Computed values

Sr2SnSeS3 [Ama2] | r²SCAN+rVV10 and r²SCAN | largest longitudinal e: 0.47 C/m² | largest longitudinal d: 18.6 pC/N | largest shear d: 38.0 pC/N | size of hydrostatic d: 0.7 pC/N | largest longitudinal g: 175 mV m/N | largest thickness coupling k2: 4.2 %
Ga3AlN4 [Pm, monoclinic] | r2SCAN | largest longitudinal e: 0.89 C/m² | largest longitudinal d: 2.9 pC/N | largest shear d: 4.1 pC/N | size of hydrostatic d: 0.0 pC/N | largest longitudinal g: 31.0 mV m/N | largest thickness coupling k2: 2.1 %
MgZnSeS [P3m1] | r2SCAN | largest longitudinal e: 0.36 C/m² | largest longitudinal d: 5.6 pC/N | largest shear d: 8.9 pC/N | size of hydrostatic d: 0.1 pC/N | largest longitudinal g: 75.2 mV m/N | largest thickness coupling k2: 1.7 %
ScNbIr2Sb2 [Pmn21] | r2SCAN | largest longitudinal e: 0.49 C/m² | largest longitudinal d: 3.0 pC/N | largest shear d: 5.1 pC/N | size of hydrostatic d: 0.4 pC/N | largest longitudinal g: 14.6 mV m/N | largest thickness coupling k2: 0.4 %